{"formula": "wurtzite zinc monoxide", "case": "+1.2% biaxial strain in the (10-10) plane", "xc": "r²SCAN+D4", "energy relative to the unstrained cell [meV/atom]": 1.868, "mean in-plane stress, positive in tension [GPa]": 2.218}
{"formula": "zinc-blende cadmium(II) telluride", "sg": "F4̄3m", "case": "+0.5% uniaxial strain along [111]", "xc": "rMS-RPBEl", "energy relative to the unstrained cell [meV/atom]": 0.081, "uniaxial stress, positive in tension [GPa]": 0.259}
{"formula": "yttrium scandium indium nitride (YScIn₂N₄)", "sg": "C2/m", "case": "+2.4% biaxial strain in the (001) plane, other dimensions held", "xc": "MACE-MPA-0 (machine-learned potential)", "energy relative to the unstrained cell [meV/atom]": 14.64, "mean in-plane stress, positive in tension [GPa]": 7.081}
{"formula": "Be₂PN₃", "sg": "Cmc2₁", "case": "+1.5% uniaxial strain along [001]", "xc": "r²SCAN+D3(BJ)-ATM", "energy relative to the unstrained cell [meV/atom]": 3.088, "uniaxial stress, positive in tension [GPa]": 8.435}
{"formula": "yttrium scandium aluminum nitride (Y₂Sc₂AlN₅)", "sg": "R3m", "case": "-2% uniaxial strain along [1-100]", "xc": "PBEsol", "energy relative to the unstrained cell [meV/atom]": 4.564, "uniaxial stress, positive in tension [GPa]": -6.274}
{"formula": "α-mercury(II) sulfide", "case": "-3% biaxial strain in the (10-10) plane", "xc": "rev-vdW-DF2", "energy relative to the unstrained cell [meV/atom]": 6.361, "mean in-plane stress, positive in tension [GPa]": -1.453}
{"formula": "cesium silver magnesium telluride (CsAgMgTe₂)", "sg": "I4̄m2", "case": "+3% uniaxial strain along [100]", "xc": "PBEsol+D3", "energy relative to the unstrained cell [meV/atom]": 4.106, "uniaxial stress, positive in tension [GPa]": 1.343}
{"formula": "InBSb₂", "sg": "P4̄m2", "case": "+1% uniaxial strain along [100]", "xc": "HSE12s", "energy relative to the unstrained cell [meV/atom]": 0.734, "uniaxial stress, positive in tension [GPa]": 0.937}
{"formula": "LiNbO3-type magnesium titanium trioxide", "case": "+2% biaxial strain in the (10-10) plane, other dimensions held", "xc": "LDA", "energy relative to the unstrained cell [meV/atom]": 9.936, "mean in-plane stress, positive in tension [GPa]": 7.593}
{"formula": "calcium bismuth oxide (Ca₄Bi₂O)", "sg": "I4/mmm", "case": "+4.5% shear strain between [100] and [001]", "xc": "r²SCAN+D3(BJ)-ATM", "energy relative to the unstrained cell [meV/atom]": 4.684, "shear stress [GPa]": 1.277}
{"formula": "rutile tin(IV) oxide", "case": "-1.2% biaxial strain in the (100) plane", "xc": "r²SCAN+SOC", "energy relative to the unstrained cell [meV/atom]": 3.141, "mean in-plane stress, positive in tension [GPa]": -3.472}
{"formula": "elemental silicon-III", "case": "-1% biaxial strain in the (111) plane", "xc": "PET-MAD-S 1.6 (machine-learned potential)", "energy relative to the unstrained cell [meV/atom]": 2.142, "mean in-plane stress, positive in tension [GPa]": -1.944}
{"formula": "LiCuGa2Se4", "sg": "I-4", "case": "-0.75% uniaxial strain along [110]", "xc": "r2SCAN", "energy relative to the unstrained cell [meV/atom]": 0.261, "uniaxial stress, positive in tension [GPa]": -0.505}
{"formula": "Sn₂AsS", "sg": "R3̄m", "case": "-3.6% uniaxial strain along [11-20]", "xc": "LDA", "remark": "doubtful", "energy relative to the unstrained cell [meV/atom]": 5.159}
{"formula": "Na₂SnGeCl₆", "sg": "R3", "case": "-1.5% uniaxial strain along [1-100], other dimensions held", "xc": "r2SCAN", "energy relative to the unstrained cell [meV/atom]": 0.300, "uniaxial stress, positive in tension [GPa]": -0.221}
{"formula": "Li₃H₃I₂ClBr₃", "sg": "Cm", "case": "+0.5% biaxial strain in the (001) plane", "xc": "AM05", "energy relative to the unstrained cell [meV/atom]": 0.080, "mean in-plane stress, positive in tension [GPa]": 0.111}
{"formula": "Ga3AlP2Sb2", "sg": "R3m", "case": "-2.4% uniaxial strain along [11-20]", "xc": "PET-OMAD-S (machine-learned potential)", "energy relative to the unstrained cell [meV/atom]": 3.401, "uniaxial stress, positive in tension [GPa]": -1.900}
{"formula": "Pb2Sn2SeTe3", "sg": "R3m", "case": "+1% biaxial strain in the (0001) plane, other dimensions held", "xc": "r2SCAN", "energy relative to the unstrained cell [meV/atom]": 1.882, "mean in-plane stress, positive in tension [GPa]": 0.846}
{"formula": "t-hafnium(IV) oxide", "case": "+4.5% uniaxial strain along [001], other dimensions held", "xc": "PBEsol", "energy relative to the unstrained cell [meV/atom]": 18.75, "uniaxial stress, positive in tension [GPa]": 11.72}
{"formula": "rock-salt gallium mononitride", "sg": "Fm3̄m", "case": "+2% uniaxial strain along [001]", "xc": "r2SCAN", "energy relative to the unstrained cell [meV/atom]": 2.841, "uniaxial stress, positive in tension [GPa]": 4.699}
{"formula": "ordered Mg₀.₇₅Zn₀.₂₅O", "sg": "C2/m", "case": "-0.75% biaxial strain in the (100) plane", "xc": "rigid-ion Morse (force field)", "energy relative to the unstrained cell [meV/atom]": 1.208, "mean in-plane stress, positive in tension [GPa]": -2.772}
{"formula": "2H-tungsten(IV) selenide", "sg": "P6₃/mmc", "case": "+1.5% shear strain between [11-20] and [0001]", "xc": "GFN1-xTB (tight binding)", "energy relative to the unstrained cell [meV/atom]": 0.225, "shear stress [GPa]": 0.247}
{"formula": "half-Heusler TiPtGe", "case": "-3% biaxial strain in the (110) plane", "xc": "PET-MAD-S 1.6 (machine-learned potential)", "energy relative to the unstrained cell [meV/atom]": 28.66, "mean in-plane stress, positive in tension [GPa]": -9.137}
{"formula": "Ta-W compound TaW₅", "sg": "Cmmm", "case": "-1.2% uniaxial strain along [001]", "xc": "EAM (force field)", "energy relative to the unstrained cell [meV/atom]": 2.720, "uniaxial stress, positive in tension [GPa]": -4.457}
{"formula": "HgTe (mercury(II) telluride)", "sg": "F4̄3m", "case": "+1% biaxial strain in the (110) plane", "xc": "PBEsol+SOC", "energy relative to the unstrained cell [meV/atom]": 1.334, "mean in-plane stress, positive in tension [GPa]": 0.667}
{"formula": "MgGa₂SiN₄", "sg": "I4̄2m", "case": "+3% biaxial strain in the (001) plane", "xc": "r2SCAN", "energy relative to the unstrained cell [meV/atom]": 12.99, "mean in-plane stress, positive in tension [GPa]": 6.276}
{"formula": "CdI2-type stannic selenide", "case": "-1.5% biaxial strain in the (0001) plane", "xc": "r²SCAN+rVV10", "energy relative to the unstrained cell [meV/atom]": 5.199, "mean in-plane stress, positive in tension [GPa]": -2.119}
{"formula": "V-Cr-W compound V₃Cr₂W₇", "sg": "Immm", "case": "+3.6% biaxial strain in the (100) plane", "xc": "PET-OMAD-S (machine-learned potential)", "energy relative to the unstrained cell [meV/atom]": 39.04, "mean in-plane stress, positive in tension [GPa]": 11.75}
{"formula": "scandium zirconium tantalum oxide (ScZrTaO₆)", "sg": "P4₂nm", "case": "+2.4% biaxial strain in the (001) plane", "xc": "PBEsol", "energy relative to the unstrained cell [meV/atom]": 14.61, "mean in-plane stress, positive in tension [GPa]": 7.818}
{"formula": "magnesium mercury zinc selenide (MgHg₂ZnSe₄)", "sg": "R3m", "case": "+2.4% uniaxial strain along [0001], other dimensions held", "xc": "LDA", "energy relative to the unstrained cell [meV/atom]": 4.105, "uniaxial stress, positive in tension [GPa]": 2.103}
{"formula": "ZrS₂ (zirconium disulphide)", "sg": "R3̄m", "case": "-1.5% biaxial strain in the (0001) plane", "xc": "MACE-MPA-0+D3(BJ) (machine-learned potential)", "energy relative to the unstrained cell [meV/atom]": 5.577, "mean in-plane stress, positive in tension [GPa]": -2.693}
{"formula": "scandium aluminum nitride (Sc₂AlN₃)", "sg": "C2/m", "case": "+1.5% shear strain between [010] and [100]", "xc": "PBEsol", "energy relative to the unstrained cell [meV/atom]": 1.037, "shear stress [GPa]": 2.158}